Al3As2Sb [#156], -1.5% uniaxial deformation along [0001] by HSE06@PBE -> calculated bandgap energy 1.40 eV
zinc-blende SiGe [F-43m] by GW (G0W0 from PBE) -> calculated bandgap energy 1.02 eV [experimental value: Si0.5Ge0.5 (alloy, amorphous): optical gap = 1.45 eV (film, hydrogenated a-Si,Ge:H, about 50 at.% Ge, glow discharge, Tauc plot)]